First-principles data

Calculations on MoO3-II (P21/m) (+0.8% uniaxial strain along [010]) with rVV10 yield a ΔE vs. the undeformed cell of 0.528 meV/atom and a uniaxial stress σ (positive in tension) of 1.694 GPa.
With MACE-MPA-0 (machine-learned potential), we obtain for Ni4SiGe3 (Pm) (+3% (010) biaxial strain, out-of-plane dimension fixed) a ΔE vs. the undeformed cell of 20.80 meV/atom and a ⟨σ∥⟩ (tension positive) of 7.789 GPa.
With revPBE+D3, we obtain for wurtzite ZnS (P63mc) (biaxial ε∥ = +1%, (10-10) plane) a ΔE vs. the undeformed cell of 1.648 meV/atom and a ⟨σ∥⟩ (tension positive) of 1.398 GPa.
With PBE, we obtain for Al4PAs2Sb (Pmm2) (+0.8% uniaxial strain parallel to [100]) a ΔE vs. the undeformed cell of 0.471 meV/atom and a uniaxial stress σ (positive in tension) of 0.789 GPa.
Calculations on H3AlO3 (P212121) (+2% biaxial strain in the (001) plane, other dimensions held) with PBE yield a ΔE vs. the undeformed cell of 3.220 meV/atom and a ⟨σ∥⟩ (tension positive) of 4.276 GPa.
With PET-OMat-S (machine-learned potential), we obtain for CSi5N8 (I-4) (-1% uniaxial strain parallel to [001]) a ΔE vs. the undeformed cell of 0.934 meV/atom and a uniaxial stress σ (positive in tension) of -3.295 GPa.
With GFN1-xTB (tight binding), we obtain for Ge3Sn (P21/m) (+1.6% (001) biaxial strain, out-of-plane dimension fixed) a ΔE vs. the undeformed cell of 5.786 meV/atom and a ⟨σ∥⟩ (tension positive) of 2.154 GPa.
Calculations on BaSrO2 (R-3m) (-3.6% biaxial strain in the (11-20) plane) with PBEsol (remark: doubtful) yield a ΔE vs. the undeformed cell of 26.21 meV/atom.
Calculations on TiHf2NbC4 (C2/m) (biaxial ε∥ = +0.8%, (100) plane) with PET-OMat-S (machine-learned potential) yield a ΔE vs. the undeformed cell of 2.316 meV/atom and a ⟨σ∥⟩ (tension positive) of 3.913 GPa.
Calculations on Cd2Zn2S3Se (P3m1) (+1.5% (0001) biaxial strain, out-of-plane dimension fixed) with r²SCAN+rVV10 yield a ΔE vs. the undeformed cell of 4.560 meV/atom and a ⟨σ∥⟩ (tension positive) of 2.063 GPa.
Calculations on Li5PS4Cl2 (Amm2) (biaxial ε∥ = +0.5%, (001) plane) with PET-OMAD-S (machine-learned potential) yield a ΔE vs. the undeformed cell of 0.177 meV/atom and a ⟨σ∥⟩ (tension positive) of 0.317 GPa.
With EAM (force field), we obtain for CoNi2Cu (R3m) (+2.4% uniaxial strain parallel to [11-20]) a ΔE vs. the undeformed cell of 3.577 meV/atom and a uniaxial stress σ (positive in tension) of 4.020 GPa.
With SevenNet-l3i5 (machine-learned potential), we obtain for FeTaS4 (Cmmm) (-0.5% biaxial strain in the (001) plane) a ΔE vs. the undeformed cell of 0.427 meV/atom and a ⟨σ∥⟩ (tension positive) of -0.786 GPa.
With LDA, we obtain for SnSiC2 (P3m1) (-2.25% biaxial strain in the (0001) plane) a ΔE vs. the undeformed cell of 19.23 meV/atom and a ⟨σ∥⟩ (tension positive) of -11.36 GPa.
With PBE+D3(BJ), we obtain for PbGeP2 (P3m1) (biaxial ε∥ = -2.4%, (0001) plane) a ΔE vs. the undeformed cell of 11.01 meV/atom and a ⟨σ∥⟩ (tension positive) of -2.671 GPa.
With PET-OMat-S (machine-learned potential), we obtain for ScZnAlO4 (R3m) (biaxial ε∥ = -0.75%, (0001) plane) a ΔE vs. the undeformed cell of 1.154 meV/atom and a ⟨σ∥⟩ (tension positive) of -2.236 GPa.
Calculations on a sheet of BN (-0.75% biaxial strain in its plane) with LDA yield a ΔE vs. the undeformed cell of 3.607 meV/atom and an average in-plane stress (tensile positive) of -2.882 N/m.
Calculations on W3MoO12 (Cm) (+1.2% uniaxial strain along [100]) with r2SCAN yield a ΔE vs. the undeformed cell of 1.008 meV/atom and a uniaxial stress σ (positive in tension) of 1.831 GPa.
Calculations on Li3Al2Bi2 (C2/m) (+2% biaxial strain in the (010) plane) with SevenNet-l3i5 (machine-learned potential) (remark: doubtful: it relaxed to a cell whose proportions differ from the given one's by over 8%) yield a ΔE vs. the undeformed cell of 3.871 meV/atom and a ⟨σ∥⟩ (tension positive) of 1.221 GPa.
Calculations on LaPdGa2 (Cmmm) (-2% uniaxial strain parallel to [001]) with MACE-MPA-0 (machine-learned potential) yield a ΔE vs. the undeformed cell of 1.629 meV/atom and a uniaxial stress σ (positive in tension) of -1.156 GPa.
Calculations on Fe3Ni2 (Fmmm) (+0.5% biaxial strain in the (001) plane) with EAM (force field) yield a ΔE vs. the undeformed cell of 0.633 meV/atom and a ⟨σ∥⟩ (tension positive) of 1.785 GPa.
Calculations on PbCdTe2 (R-3m) (+0.75% biaxial strain in the (0001) plane) with PET-OMat-S (machine-learned potential) yield a ΔE vs. the undeformed cell of 0.742 meV/atom and a ⟨σ∥⟩ (tension positive) of 0.450 GPa.
Calculations on a sheet of BiSbSe3 (+2.4% biaxial strain in its plane) with PBEsol yield a ΔE vs. the undeformed cell of 8.629 meV/atom and an average in-plane stress (tensile positive) of 1.968 N/m.
Calculations on CoNiAl (I4mm) (+3% uniaxial deformation along [110], cell otherwise fixed) with SevenNet-l3i5 (machine-learned potential) (remark: doubtful: it relaxed to a cell whose proportions differ from the given one's by over 8%) yield a ΔE vs. the undeformed cell of 8.121 meV/atom and a uniaxial stress σ (positive in tension) of 7.227 GPa.